Calculated properties

* monoclinic ZrO2 (space group P21/c), Ag on Zr's site, charge -1, atom: Ag with 4 O at 1.96 to 2.04 Å, part of the defect: r²SCAN ΔSCF (remark: such values missed their lab check, which had only other elements) initial-state contribution to the Ag 3d core-level shift relative to substitutional Ag on the Zr site in charge state -3 5.95 eV